formula	space group	method	remark	net magnetization [μB/atom]
CuScW2O8	C2/c	DFT-r2SCAN	-	0.00
CaGa4O7	C2/c	DFT-r2SCAN	-	0.00
PdAuIn2	Fm-3m	DFT-r2SCAN	-	0.00
NaBa4Al2B8O18Cl3	P4_2nm	DFT-r2SCAN	-	0.00
ScPt	Pnma	DFT-r2SCAN	-	0.00
HfTa2N4	C2/m	DFT-r2SCAN	-	0.00
Sc6Rh7Ga16	Fm-3m	DFT-r2SCAN	-	0.00
LaNi3B	Imma	DFT-r2SCAN	-	0.00
In24Al7BiP32	P-43m	r2SCANh	-	0.00
BaPd2Au3	P6/mmm	DFT-r2SCAN	-	0.00
U3Fe4Ge4	Immm	DFT-r2SCAN	-	0.21
Be7Cd8ZnSi16As32	I-4	r2SCANh	-	0.00
ZrSnSe4	P-3m1	DFT-r2SCAN	-	0.00
CdZn4O5	Cmc2_1	DFT-HSE06	-	0.00
Sc2SiTe	I4_1/amd	r2SCAN+rVV10	-	0.00
Ba5Co5O14	P-3m1	r2SCAN+rVV10	the magnetic order is undecided	0.46